Simulation summary

Si(001)-(2×1):H surface, band of the wag of BH2 bonded to two Ge (one mode per cell) at the reacting site after the step BH3(g) + H* → BH2* + H2(g) (at a surface Ge atom next to Ge), simulation cell of 2.4 nm²
functional: DFT (PBEsol)
remark: the product may have lower forms
ω_harm: 734 cm⁻¹

low-cristobalite SiO2(101) (single-silanol coverage: 4.9 nm⁻²), band of the Si-H stretch of SiH2 bonded to two O (2 modes per cell) at the reacting site after the step O-SiH3* + H2O → O-SiH2(OH)* + H2 (earlier: SiH3(NiPr2) binds at O-H and loses NiPr2 as HNiPr2), simulation cell of 1.6 nm²
functional: DFT (PBEsol)
remark: such values missed their lab check in r2SCAN+rVV10; the product may have lower forms
intensity-weighted mean harmonic frequency: 2190 cm⁻¹

(0001) face of beta-Si3N4 carrying 6.0 NH2 sites and 6.0 NH sites per nm², band of the N-H stretch of NH bonded to two Si (the higher in wavenumber of 2 such; one mode per cell) at the reacting site after the step N-H* + Hf(OMe)4 → N-Hf(OMe)3* + MeOH, simulation cell of 1.5 nm²
functional: r²SCAN+rVV10
remark: such values missed their lab check in r2SCAN+rVV10; the product may have lower forms
ω_harm: 3510 cm⁻¹
0→1 transition wavenumber (Morse oscillator estimate): 3351 cm⁻¹
harmonic frequency ω of the deuterated analog (D for H): 2564 cm⁻¹

monoclinic HfO2 [P2_1/c], Si_Hf center, charge 0, C1 symmetry, local vibrational mode: the highest of 2, mainly a stretch of O-Si
functional: PBEsol at r²SCAN's lattice
remark: its lab check passed, but had no case like this
harmonic vibrational wavenumber: 903 cm⁻¹

Ge(100)-(2×1), with one H on each dimer atom, band of the bend of GeH bonded to three Ge (10 modes per cell) at the reacting site before the step Ge-H* + Hf(NEtMe)4 → Ge-Hf(NEtMe)3* + HNEtMe, 1.3 nm² cell
functional: rev-vdW-DF2
intensity-weighted mean harmonic frequency: 519 cm⁻¹

gaseous CrI2, name: chromium diiodide
functional: ωB97X-D3(BJ)
vibrational wavenumber in the harmonic approximation (mode 1 out of 3, lowest first): 27 cm⁻¹
vibrational wavenumber in the harmonic approximation (mode 2 out of 3, lowest first): 189 cm⁻¹
vibrational wavenumber in the harmonic approximation (mode 3 out of 3, lowest first): 352 cm⁻¹

4H-SiC, N_i center, 4H polytype, charge +1, C1 but nearly Cs symmetry, local vibrational mode: the 2nd highest of 3, mostly of atoms other than the defect's N
functional: RPBE at r²SCAN's lattice
remark: may lie within the host's longitudinal optical band
harmonic vibrational wavenumber: 982 cm⁻¹

wurtzite GaN [P63mc], B on Ga's site next to Zn on Ga's site, charge -1, C1 symmetry, local vibrational mode: the highest of 8
functional: DFT (r2SCAN)
harmonic vibrational wavenumber: 796 cm⁻¹
harmonic local-mode frequency with boron-10 substituted for the defect's boron-11 atom: 817 cm⁻¹
mode wavenumber in the harmonic approximation (one N 1.60 Å from the defect's B labelled as ¹⁵N rather than ¹⁴N): 793 cm⁻¹